1. D019 Ir3W, Y atom occupying a W lattice site, 1 in every 6 substituted: MS-PBEl (remark: doubtful: it includes the strain energy of another functional's geometry) energy of substitution -0.1 eV
2. tetragonal AlIn4P3Sb2 (space group I-4m2), Ge atom occupying a Sb lattice site, 1 in every 6 substituted: r2SCAN energy of substitution 0.8 eV
3. hexagonal La-Cr-Al compound La2CrAl3 (space group P6_3/mmc), W atom occupying a Cr lattice site, 1 in every 6 substituted: r2SCAN energy of substitution 0.7 eV
4. TiMo3Se7Te (space group P1), Bi substituting for Se (site 3 of 7), 1 in 14: OFR2 (remark: doubtful: it includes the strain energy of another functional's geometry) energy of substitution 2.1 eV
5. Heusler Ga2LiRh, Fe atom occupying a Rh lattice site, 1 in every 8 substituted: PET-OMat-S (machine-learned potential) energy of substitution 1.5 eV
6. tetragonal iron diindium tetraselenide (space group I-4), Cu atom occupying a Fe lattice site, 1 in every 5 substituted: AM05 (remark: doubtful: it includes the strain energy of another functional's geometry) energy of substitution -0.8 eV
7. tetragonal Ti-V compound TiV (space group P4/nmm), Hf atom occupying a Ti lattice site, 1 in every 16 substituted: PET-OMAD-S (machine-learned potential) energy of substitution 0.2 eV
8. trigonal cobalt aluminum silicide Co2AlSi2 (space group P-3m1), Ga atom occupying a Si lattice site, 1 in every 18 substituted: HSE06 energy of substitution 0.7 eV
9. monoclinic Cd5S3Te3Zn (space group Cm), In atom occupying a Cd lattice site (site 2 of 5), 1 in every 15 substituted: rev-vdW-DF2 (remark: doubtful: it includes the strain energy of another functional's geometry) energy of substitution 0.7 eV
10. ZrMoSe3Te (space group P3m1), Sb substituting for Se (site 2 of 3), 1 in 12: HSE06 (remark: doubtful: it includes the strain energy of another functional's geometry) energy of substitution 1.6 eV
11. orthorhombic Mg-Pd-Cu compound Mg5Pd2Cu (space group Pbam), Ca atom occupying a Mg lattice site (13-fold site), 1 in every 20 substituted: rev-vdW-DF2 (remark: doubtful: it includes the strain energy of another functional's geometry) energy of substitution 0.2 eV
12. hexagonal W-Co compound WCo5 (space group P-62m), Ta atom occupying a W lattice site, 1 in every 6 substituted: r2SCAN (remark: doubtful) energy of substitution -0.6 eV